DFT results

SnH4 (stannane) (C2/c) (at 8 GPa) was studied in HSE06+BSE, where its refractive index at 589 nm including excitonic effects equals 2.414.
BeZnSe2 (R3m) was studied in HSE06+BSE, where its refractive index at 589 nm including excitonic effects equals 2.738.
MgZnSe2 (R3m) (-2.4% biaxial strain in the (0001) plane) was studied in G0W0+BSE, where its refractive index at 589 nm including excitonic effects equals 2.639.
Cs2KBr3 (P-3m1) was studied in G0W0+BSE, where its refractive index at 589 nm including excitonic effects equals 1.657.
Within HSE06+BSE, Y2O2Se (yttrium oxyselenide) (P-3m1) is found to have a refractive index at 589 nm including excitonic effects of 2.362.
Within HSE06+BSE, O8SnSr6 (Fm-3m) is found to have a refractive index at 589 nm including excitonic effects of 1.916.
GaAlN2 (P4/mmm) was studied in HSE06+BSE, where its refractive index at 589 nm including excitonic effects equals 2.529.
two-layer pseudowollastonite (calcium metasilicate) ((001) in-plane biaxial strain of +1%) was studied in G0W0+BSE, where its refractive index at 589 nm including excitonic effects equals 1.684. Measurements on unstrained CaSiO3 (pseudowollastonite, C2/c) find a refractive index of 1.611 (at 589 nm).
Within HSE06+BSE, YSeI (Pmmn) is found to have a refractive index at 589 nm including excitonic effects of 2.603.
zinc-blende ZnS (F-43m) was studied in HSE06+BSE, where its refractive index at 589 nm including excitonic effects equals 2.600. Experiment gives it a refractive index of 2.36 (β, single crystal, at 600 nm).
Al3GaO6 (Pc) (under uniaxial strain of -1% in the [010] direction) was studied in HSE06+BSE, where its refractive index at 589 nm including excitonic effects equals 1.916.
Li3AuSe2 (R-3c) was studied in G0W0+BSE, where its refractive index at 589 nm including excitonic effects equals 2.636.